According to r²SCAN+rVV10, 47.8Ta2O5·26.1Al2O3·26.1HfO2 glass (remark: a learned potential made the glass) has a mass density of 7.054 g/cc, an E-modulus of 122.780 GPa, a cation coordination number (mean) of 5.503, an average bond distance of 1.957 Å and an E_form of -3.180 eV per atom. According to r²SCAN+rVV10, Ge25Si22Se53 glass (remark: a learned potential made the glass) has a mass density of 4.01 g/cc. According to r²SCAN+rVV10, Ge12Si30Te58 glass (remark: a learned potential made the glass) has a mass density of 4.50 g/cc. According to r2SCAN meta-GGA, amorphous Ta62B26N6Nb6 (remark: a learned potential made the glass) has a mass density of 13.967 g/cc, an average atomic coordination of 11.393, an average bond distance of 2.738 Å and an E_form of -0.291 eV per atom. According to r2SCAN meta-GGA, Ti48Ni37Zr15 glass (remark: a learned potential made the glass) has a mass density of 6.300 g/cc, an average atomic coordination of 12.407, an average bond distance of 2.807 Å and an E_form of -0.208 eV per atom. According to a learned potential, Si0.51Y0.42Sc0.07O1.129N0.417 glass has a mass density of 3.928 g/cc, an atom density of 76.528 atoms/nm³ and a mean coordination number (CN) of cations of 5.227. According to r²SCAN+rVV10, 56.2Ga2O3·43.8ZrO2 glass (remark: a learned potential made the glass) has a mass density of 5.322 g/cc, an E-modulus of 123.606 GPa, a cation coordination number (mean) of 5.202, an average bond distance of 1.986 Å and an E_form of -2.517 eV per atom. According to r²SCAN+rVV10, Ag15Sb21Te56Se8 glass (remark: a learned potential made the glass) has a mass density of 6.28 g/cc.